At the r²SCAN+rVV10 level, a surface O atom (bonded to 2 Hf, and to Hf of the adsorbate; accepting an H bond from O; 0.4 Å below the adsorbate-free surface's top heavy atom) beside intact adsorbed HfCl4 on aminated monoclinic HfO2(001), with 3.8 bridging NH2 and 3.8 bridging OH per nm² (coverage 0.95 per nm²) (remark: the surface is metastable, as it has a lower form) shows a smallest bond length d(O–Hf) of 2.07 Å, a d_max(O–Hf) of 2.12 Å, a d(O–Hf_ads) of 2.05 Å and a H···A distance as acceptor A in O–H···A of 1.75 Å.